compound, space group, system, theory, remark, "dNN(Cu) at the dislocation core, q = +1 [Å]", "q_Löwdin(Cu) at the dislocation core, defect charge q = +1 [e]", "Hirshfeld μ(Cu), core site, charge state +1 [μB]", lowest-energy site to core center distance (q = +1) [Å], "excess Voronoi volume of its most stable site in the clean dislocation core, for charge state +1 [%]"
cubic In1 P1, No. 216, "Cu on In's site at the In core of the Lomer edge dislocation, Burgers vector 1/2⟨110⟩, line along ⟨110⟩, glide plane (001), core structure: 5/7 ring, one defect per 16.7 Å of line", DFT-r2SCAN, the crystal between the cell's cores is strongly sheared, 2.20, 0.78, 0.25, 3.1, 5.7